DFT results

substitutional aluminum impurity at the amorphous-Ti0.62Si0.38-on-Si contact (sample 1, atomic plane 2, Si site 3, first shell of 1 Ti and 4 Si) by HSE06+SOC => segregation energy E_seg from the bulk -1.28 eV, shift in the Schottky barrier for electrons 0.334 eV
substitutional S on Si site 15, coordinated by 6 Ti and 2 Si, on the film side of the interface between Si and amorphous Ti0.50Si0.50 (wide sample 8) by a tunnelling model on r2SCAN (VASP, relaxed, force limit: 0.01) => log10(ρc [Ω·cm²]) -9.10
Si hopping along Si⁰-Ge(for Si³⁺)-O at a Si(110)/SiO2 interface, model G (entry 7: Si-Si 2.42 Å, Si-O-Si 128°) at +4.0% strain by PET-MAD (a learned potential) => ΔEf referenced to the same atom in the Si crystal 2.08 eV, final-state energy relative to the initial state of the hop -0.683 eV
oxygen migration along the Si⁰–Si³⁺–O pathway in model H of the interface between (110) silicon and SiO2 (entry 52, Si–Si distance 2.31 Å, Si–O–Si angle 146°) with +1.0% applied strain by r2SCAN (CP2K, relaxed) => ΔEf referenced to the same atom in the Si crystal -1.26 eV, final-state energy relative to the initial state of the hop 5.18 eV
substitutional gallium impurity at the a-Ti0.50(Si,Ge)0.50-on-Si0.5Ge0.5 contact (sample 3, atomic plane 3, Si site 1, first shell of 2 Ge and 2 Si) by HSE06+SOC => segregation energy E_seg from the bulk -0.648 eV, shift in the Schottky barrier for electrons 0.239 eV
N hopping along O-Si⁴⁺-NH(for O) in amorphous SiO2, model C (around 33: Si-O-Si 126° and 155°) by PET-MAD (a learned potential) => final-state energy relative to the initial state of the hop -1.80 eV, energy barrier for the hop 1.49 eV
Cu Σ5(210) GB with C inserted into cavity 1 by PET-MAD (a learned potential) => E_seg per defect -0.554 eV, volume expansion per unit boundary area 0.466 Å
P-doped a-Ti0.50(Si,Ge)0.50/Si0.5Ge0.5 contact (sample 4, dopant on Ge site 4 in plane 4, with 3 Ge and 1 Si neighbors) by a tunnelling model on r2SCAN (VASP, relaxed) => log10(ρc [Ω·cm²]) -9.40